Computed values

At the BEEF-vdW level, Zr2PdSi2 [Immm] shows an average DOS within approximately ±0.2 eV of the Fermi level of 0.673 states/eV per atom. According to optB86b-vdW, IrPd2Mo [Cmcm] has a volume of 15 Å3/atom. At the SevenNet-l3i5 (machine-learned potential) level, IrTi5 [Cmmm] shows a volume of 16 Å3/atom. At the r²SCAN level, AlSiP [P3m1] (-4.5% uniaxial strain along [0001]) shows a volume of 20 Å3/atom. At the r²SCAN level, Al2GaFe3 [P4/mmm] (-3.6% biaxial strain in the (001) plane, other dimensions held) (remark: doubtful: it relaxed to a cell whose proportions differ from the given one's by over 8%) shows an average DOS within approximately ±0.2 eV of the Fermi level of 0.757 states/eV per atom, a spin polarisation near the Fermi level of -58.55 %, a maximum site-projected spin moment of 1.986 μB, a strain-induced change in total energy of 50.02 meV/atom and an average of the two in-plane principal stresses (tension taken as positive) of -12.95 GPa. According to r²SCAN, In3Al3NP5 [P3m1] (+1% uniaxial strain along [1-100]) has a mean lateral strain ε_lat of -0.270 %. According to r²SCAN, NiCoGe4 [R-3m] (at 2.5 GPa) (remark: without LO-TO splitting) has a highest Γ-point phonon frequency of 256 cm^-1. At the PET-MAD-S 1.6 (machine-learned potential) level, Si6GeSn5 [P3m1] shows a Hill shear modulus of 32.96 GPa, an isotropic Young's modulus in the Voigt–Reuss–Hill (VRH) scheme of 83.73 GPa, a second-order elastic constant C11 of 107.8 GPa, a second-order elastic constant C12 of 42.64 GPa, a second-order elastic constant C13 of 28.77 GPa and a second-order elastic constant C33 of 131.2 GPa. According to HLE16, AsSeBr [P3m1] has a one-third of the trace of the high-frequency dielectric tensor of 9.645 and a n_avg (long-wavelength limit, mean over directions) of 3.106. In experiments on unstrained MgSiO3 (enstatite, Pbca), the band gap is 8.8 eV (300 K, normal-incidence specular reflectance). At the N12-SX level, ilmenite-type magnesium metasilicate (+4.5% uniaxial strain along [0001]) shows a calculated E_g of 8.2 eV. At the PBEsol+D3(BJ) level, Sr2BiSbO6 [R-3] shows a volume of 15 Å3/atom. According to PBEsol+DMFT, InNi2Y [P6_3/mmc] has a largest local d moment surviving at long times in the paramagnet of 0.057 μB, a largest equal-time local magnetic moment of any d shell of 0.983 μB and a ratio of the quasiparticle effective mass to the band mass of 1.207. At the AM05 level, Al4Ga3InAs8 [R3m] shows a calculated E_g (direct) of 0.521 eV. At the HSE level, ZrV3C4 [Pmmm] shows a calculated E_g of 0.0 eV. Experiment gives unstrained AgInSe2 (I-42d) a band gap of 1.18 eV. At the HSEsol level, AgInSe2 (silver indium selenide) [R-3m] (+1.5% uniaxial strain along [1-100]) shows a calculated E_g (direct) of 0.679 eV, a strain-induced change in total energy of -1.438 meV/atom and a uniaxial normal stress (compression negative) of 0.372 GPa. According to PBEsol+DMFT, Re4Nb [I4/mmm] has a largest local d moment surviving at long times in the paramagnet of 0.047 μB, a largest equal-time local magnetic moment of any d shell of 1.684 μB and a ratio of the quasiparticle effective mass to the band mass of 1.010.